Simulation summary

When tetragonal Hg3CdTe4 in I-42m, No. 121 (at 2 GPa) is calculated with PBEsol, the cell volume per atom is 33.0 Å^3/atom.